{"formula": "one Ga atom on free-standing monolayer 1H-WSe2 with two neighbouring Se vacancies in the upper face", "case": "where it lands from above", "xc": "r2SCAN+rVV10", "net atomic charge of Ga from Bader analysis [e]": 0.16, "Hirshfeld atomic spin moment, Ga [μB]": 0.15, "total spin magnetic moment [μB]": 1, "minimum Ga–W distance [Å]": 2.50}
{"formula": "Ta", "sg": "Im3̄m", "case": "substitutional Al on the Ta site at the 1/2⟨111⟩ edge dislocation, b = 1/2⟨111⟩, line direction ⟨112⟩, slip plane (110), defect spacing of 8.0 Å along the line", "xc": "PBEsol", "Al nearest-neighbour distance at the dislocation core [Å]": 2.59, "Loewdin partial charge of the aluminum atom at the dislocation core [e]": -0.55, "lowest-energy site to core center distance [Å]": 0.8, "Voronoi excess volume of its most favourable core site before segregation [%]": -2.7}
{"formula": "amorphous In-Ga-Zn oxide (In:Ga:Zn = 4:1:1)", "case": "O atom (bonded to 2 In and 2 Ga; 2.66 Å from the defect) at interstitial H (charge -1; as a hydroxyl; nearest metals Zn at 2.4 Å, In at 2.6 Å, In at 2.7 Å, In at 3.0 Å and In at 3.3 Å)", "xc": "HSE06 on r2SCAN geometries", "remark": "such values missed their lab check; a learned potential made the glass; metals trap two of the electrons, and in HSE06 such forms are almost never as stable as charge +1; includes a lasting rearrangement of the glass", "C_Q(¹⁷O) [MHz]": 1.96}
{"formula": "amorphous Ga-Zn oxide (Ga:Zn = 1:1)", "case": "Zn atom (neighbours O at 1.88, 1.93 and 1.99 Å; H at 1.65 Å; nearest metal Ga at 2.88 Å; 1.65 Å from the defect) at an O vacancy holding one H (charge +1; as H on metal; the missing O was bonded to 1 Ga and 2 Zn; nearest metals Zn at 2.0 Å, Ga at 2.1 Å, Zn at 2.3 Å, Ga at 2.9 Å and Ga at 3.2 Å)", "xc": "LAK on r2SCAN geometries", "remark": "such values missed their lab check; a learned potential made the glass", "electric quadrupole interaction constant C_Q(⁶⁷Zn) [MHz]": 15.9, "EFG asymmetry parameter η": 0.64}
{"formula": "MgO:Be (rock salt, 4 Be_Mg in 16 f.u.)", "case": "one quasirandom P1 structure, (001) film strained to match the NbN lattice in plane", "xc": "r2SCAN+rVV10", "remark": "not checked against measurements; the rock-salt cell is far from its ideal form", "largest Be displacement magnitude u_max from ideal positions [Å]": 0.91}
{"formula": "F adatoms on Al-terminated D023-ZrAl₃(110)", "case": "surface cell area 1.47 nm²", "xc": "RPBE//rev-vdW-DF2", "remark": "not checked against measurements; the surface itself rearranges; lies above a mixture of thinner and denser layers in rev-vdW-DF2", "average formation energy per adsorbed species at 8.2 per square nanometre, relative to F₂ in the gas phase [eV]": -4.08, "average formation energy per adsorbed species at 10.2 per square nanometre, relative to F₂ in the gas phase [eV]": -4.10, "average formation energy per adsorbed species at 12.2 per square nanometre, relative to F₂ in the gas phase [eV]": -4.13}
{"formula": "gallium vacancy near the interface of SiO₂ with the two polar faces of GaN", "case": "0.6 Å into GaN from interface 1, Ga-polarity (0001) face of GaN touching SiO₂, 3 bonds to N and 1 to O", "xc": "HSE06", "remark": "one site in one model; shallow levels aren't counted; a nearby site is lower; a lower state of another sort isn't counted; includes a wider rearrangement of the stack", "stable charge state at the VBM of GaN [e]": 3, "stable defect charge state at E_F = E_C of GaN [e]": -3}
{"formula": "alpha-As₂Te₃", "case": "platinum interstitial", "xc": "G0W0 from r2SCAN + r2SCAN+rVV10 relaxation energies", "remark": "a lower state may be missing; spin-orbit coupling matters here, and is left out; less sure for a partly filled d or f shell; a charge may not be stable; not converged with the cell's size; not checked against measurements", "E(+4/+3) - E_VBM [eV]": -0.05, "E(+3/+2) - E_VBM [eV]": 0.09}
{"formula": "gaseous SnMe(OH)2", "case": "name: dihydroxo(methyl)tin", "xc": "binary-encounter-Bethe (BEB) theory on G0W0 levels//ωB97X-D3(BJ)", "remark": "not checked against measurements", "electron-impact TICS at 10 eV [Å²]": 0.165, "electron-impact TICS at 12 eV [Å²]": 0.515, "electron-impact TICS at 15 eV [Å²]": 1.73, "electron-impact TICS at 20 eV [Å²]": 4.26, "electron-impact TICS at 30 eV [Å²]": 7.75, "electron-impact TICS at 50 eV [Å²]": 10.7}
{"formula": "one N atom on free-standing graphene with a Stone-Wales defect", "case": "at the transition state for passing through", "xc": "RPBE-D3(0) on r2SCAN+rVV10 geometries", "remark": "bonds of the sheet break open", "net magnetic moment [μB]": 0.98}
{"formula": "Zn₂SnO₄ (P₄₁₂₂) doped with Ti on 3.12% of the Zn sites (7.7×10²⁰ cm⁻³)", "case": "periodic supercell, dopant charge state q = 0, site next to 6 O, undoped r2SCAN cell parameters, SOC not included", "xc": "TASK on r2SCAN geometries", "remark": "not checked against measurements", "mean energy of the third-lowest majority-spin Ti d level in the conduction band above the valence band edge [eV]": 6.25, "bottom of the third-lowest majority-spin Ti d level in the conduction band (above the valence band edge) [eV]": 5.84, "top of the third-lowest majority-spin Ti d level in the conduction band (above the valence band edge) [eV]": 6.57, "occupation of the third-lowest majority-spin Ti d level in the CB [%]": 0.0, "share on Ti of the third-lowest majority-spin Ti d level in the conduction band [%]": 35}
{"formula": "monoclinic HfO₂", "sg": "P2₁/c", "case": "scandium on the hafnium site paired with tungsten on the hafnium site, charge +2, spin 1/2, about C1 symmetry, nucleus: Hf with 7 O at 2.04 to 2.25 Å, 2.25 Å from the atom with the most spin", "xc": "HSE06", "remark": "the isotropic part lacks core polarization", "principal component of A(¹⁷⁷Hf) with the smallest absolute value [MHz]": -12.2, "principal component of A(¹⁷⁷Hf) with the second-largest magnitude [MHz]": -13.0, "principal component of A(¹⁷⁷Hf) with the largest absolute value [MHz]": -14.4}
{"formula": "substitutionally Ru-doped Σ5 (310)[001] symmetric tilt GB in fcc Cu", "case": "GB doped with 1 Ru per 0.20 nm², tension along z (GB normal) at 0 K, ε_xx = ε_yy = 0, 40-site bicrystal, min. width 3.6 Å, inter-GB distance 12 Å, ε_zz referred to the undoped bicrystal length, σ_zz > 0 for tension", "xc": "PBEsol", "normal stress σ at a strain of 0% [GPa]": 1.3, "normal stress σ at a strain of 3% [GPa]": 7.0, "normal stress σ at a strain of 6% [GPa]": 11.6, "normal stress σ at a strain of 9% [GPa]": 15.3, "normal stress σ at a strain of 12% [GPa]": 18.1, "normal stress σ at a strain of 15% [GPa]": 20.3}
{"formula": "Pt(CH3)3Cp adsorbed on Si-terminated PtSi(011) (axes b < a < c) precovered with 5.7 I per nm²", "case": "surface cell area 1.58 nm²", "xc": "rev-vdW-DF2", "remark": "this method missed its lab check on clean surfaces; it binds differently on the clean surface", "change in adsorption energy relative to the clean surface (positive = weaker binding) [eV]": 0.40}
{"formula": "bond scission in adsorbed SiH₂SiH₂ to give 2 SiH₂* on the Co/Si-terminated surface of CoSi₂(110)", "xc": "rev-vdW-DF2", "remark": "this method missed its lab check; the saddle has no imaginary mode on a rigid slab; the barrier may be far too high, as the path may not begin at the reactant's lowest pose", "E_TS − E_IS, with the adsorbed reactant as initial state [eV]": 0.96}
{"formula": "cubic In₂O₃", "case": "gallium on the indium site paired with nitrogen on the oxygen site, charge +3, spin 1, on the In site with 6 O at a mean 2.19 Å, about C1 symmetry, nucleus: In with 5 O at 2.09 to 2.17 Å, 2.87 Å from the atom with the most spin", "xc": "DD-PBE0 on HSE06 geometries", "remark": "the ground state is unsure; the isotropic part lacks core polarization", "isotropic hyperfine coupling constant a_iso for ¹¹⁵In [MHz]": -18.8, "anisotropic ¹¹⁵In hyperfine interaction constant b (A∥ = a + 2b) [MHz]": 2.46}
{"formula": "surface reaction RuCl₄(ads) + AlH₃(ads) → AlH₃Cl(ads) + RuCl₃(ads) on Al/Ru-terminated RuAl(110)", "xc": "rev-vdW-DF2", "remark": "this method missed its lab check; only an estimate, as no saddle converged; further bonds break past the saddle", "activation energy relative to the separately adsorbed reactants [eV]": 0.98}
{"formula": "single Pb adatom on clean AlN(101̄0)", "xc": "transition-state theory on r2SCAN+rVV10", "remark": "this method missed its lab check on barriers; assumes that the spin changes freely along the path", "single-path hopping rate in the most favourable direction at 25 °C [s⁻¹]": 1.7e+08, "single-path hopping rate in the most favourable direction at 100 °C [s⁻¹]": 1.1e+09, "single-path hopping rate in the most favourable direction at 250 °C [s⁻¹]": 9.5e+09, "single-path hopping rate in the most favourable direction at 400 °C [s⁻¹]": 3.1e+10}
{"formula": "Sn–O bond cleavage in Sn(OH)F₂-OSn(OH)₃ (a cluster model of SnO₂) by F⁻ in aqueous solution", "case": "3 extra explicit H2O, [etchant] = 1 M, incoming ligand coordinates to the metal first", "xc": "PBE0-D3(BJ)/SMD//B3LYP-D4", "remark": "this method missed its lab check; includes the metal's uptake of water; the metal may hold too few waters; forms with a further bridge, which can be much lower, were left out", "Gibbs free energy of the reactant complex relative to the separated reactants at 25 °C [kJ/mol]": -116.2, "Gibbs energy with respect to the infinitely separated reactants of the intermediate with the bond intact and a new group other than water coordinated to the metal at 25 °C [kJ/mol]": -154.7, "Gibbs free energy change ΔG on going from the separated reactants to the second TS (Sn–O scission) at 25 °C [kJ/mol]": -89.7, "ΔG of the product complex vs. separated reactants (25 °C) [kJ/mol]": -118.2}
{"formula": "wz-AlN:Ca,Hf with 16.7% Ca and 16.7% Hf as percentages of all cation sites", "case": "(0001) film under +1% biaxial strain, one quasirandom Al₃₂Ca₈Hf₈N₄₈ supercell, lowest of the unconstrained polarization-reversal paths found, 48 f.u. reversed", "xc": "r2SCAN+rVV10", "average volume per cation in the transition-state structure [Å3]": 24.51, "(c/a)_TS": 1.532, "calculated bandgap energy (at the transition state) [eV]": 2.59}
{"formula": "Pt on Si's site with added H near the HfO₂/SiO₂/Si₀.₇₅Ge₀.₂₅(001) interface, with Si₀.₇₅Ge₀.₂₅ strained to Si", "case": "3.1 Å deep in Si₀.₇₅Ge₀.₂₅, from interface 1 at its top (001) face bordering SiO₂", "xc": "HSE06", "remark": "one site in one model", "net spin polarization N↑ − N↓ in charge state 0 [μB]": 1, "Hirshfeld spin on the main spin-bearing atom, Pt, q = 0 [μB]": 0.25}
{"formula": "oxidative attack of the aqueous HO₂⁻ ion on the Ge–Si bond of Ge(OSiH₃)₃-SiH₃ (a model cluster for SiGe covered by its native oxide)", "case": "with 3 extra water molecules treated explicitly, 1 mol L⁻¹ etchant, oxidation via a multistep mechanism", "xc": "ωB97M-V/SMD//B3LYP-D4", "remark": "this method missed its lab check; another path, with a much lower barrier, may be taken instead; ωB97M-V's barriers for Ge and SiGe are far above those from measured etch rates", "largest free energy barrier at 25 °C measured from the reactants or any preceding on- or off-pathway minimum [kJ/mol]": 65.1, "common logarithm of the transition-state theory (TST) rate per bond per second in 1 molar etchant at 25 °C": 1.4}
{"formula": "MgZnSe₂", "sg": "P4̄m2", "case": "arsenic on the selenium site, ordered alloy", "xc": "DD-RSH-CAM", "distance between As and its nearest neighbor Zn in the 0 charge state [Å]": 2.44, "As displacement from the ideal lattice site, charge state 0 [Å]": 0.14}
{"formula": "α-quartz SiO2(10-10) with 7.6 vicinal silanols per nm²", "case": "band of the antisymmetric Si-C stretch of CH3 bonded to Si (mixed with the rock of CH3 bonded to Si; one mode per cell) at the reacting site after the step O-H* + SiMe3(NMe2) → O-SiMe3* + HNMe2, 1.3 nm² cell", "xc": "r2SCAN+rVV10", "remark": "the product may have lower forms", "average interatomic distance in the bonds that stretch [Å]": 1.853, "Cartesian spring constant between the bonded atoms along the internuclear axis [eV/Å²]": 15.6}